Within r2SCAN+rVV10, single Cs atom on suspended single-layer InSe with one V_Se in the top face (where it lands from above) (remark: this method missed its lab check) is found to have a z (mid-plane of the sheet = 0) of 4.91 Å.

Within r2SCAN+rVV10, single Ca atom on suspended single-layer InSe with one V_Se in the top face (where it lands from above) (remark: this method missed its lab check) is found to have a z (mid-plane of the sheet = 0) of 3.84 Å.

Within r2SCAN+rVV10, 1H-MoSe2 monolayer, free-standing, with one top-side Se point vacancy and one Zr atom (where it lands from above) (remark: this method missed its lab check) is found to have a z (mid-plane of the sheet = 0) of 2.00 Å.

single Nb atom on suspended single-layer InSe with one V_Se in the top face (at its deepest site) was studied in r2SCAN+rVV10, where its z (mid-plane of the sheet = 0) equals 0.14 Å, its Bader charge on the Nb atom equals 0.78 e, its Hirshfeld spin population of Nb, N↑ − N↓ equals 0.82 μ_B, its net magnetic moment (spin) equals 1 μ_B, its shortest Nb-Se distance equals 2.64 Å and its shortest Nb-In distance equals 2.78 Å.